Simulation summary

Ni2AuIn [P4/mmm] by PBEsol => resistivity times mean free path, ρλ (along c) 16.83 10⁻¹⁶ Ω m², Poisson's ratio (Hill average) 0.326, longitudinal speed of sound in a polycrystal 4.547 km/s, transverse speed of sound in a polycrystal 2.312 km/s, elastic Debye temperature 319.0 K
niobium titanium boride (NbTiB₄) [P6/mmm], keeping the ZrTiB₄ lattice by r2SCAN => resistivity times mean free path, ρλ (along c) 9.659 10⁻¹⁶ Ω m²
indium aluminum phosphide (In₂AlP₃) [P3̄m1], -3% biaxial strain parallel to (0001) by r2SCAN => resistivity times mean free path, ρλ (along c) 15.93 10⁻¹⁶ Ω m², energy relative to the unstrained cell 18.07 meV/atom, mean in-plane stress, positive in tension -5.159 GPa
Hf2In2N [R-3m], on the lattice of Ti2In2N by PBEsol => resistivity times mean free path, ρλ (along c) 17.44 10⁻¹⁶ Ω m²
intermetallic V₂Ru₃Cu [P4/mmm] by r2SCAN => resistivity times mean free path, ρλ (along c) 22.76 10⁻¹⁶ Ω m²
intermetallic RhPdZnGa [P4mm] by r2SCAN => resistivity times mean free path, ρλ (along c) 20.21 10⁻¹⁶ Ω m²
titanium palladium germanide (TiPdGe) [P6₃/mmc] by PBEsol => resistivity times mean free path, ρλ (along c) 4.323 10⁻¹⁶ Ω m², Poisson's ratio (Hill average) 0.348, longitudinal speed of sound in a polycrystal 5.326 km/s, transverse speed of sound in a polycrystal 2.571 km/s, elastic Debye temperature 349.2 K
intermetallic Nb₃Pd [P4/mmm] by BEEF-vdW => resistivity times mean free path, ρλ (along c) 7.868 10⁻¹⁶ Ω m², energy relative to the Pm-3n structure 40.23 meV/atom